PW91 gives Zr4C3N (Pm-3m, no. 221) an average volume per atom of 12.8 Å³ per atom.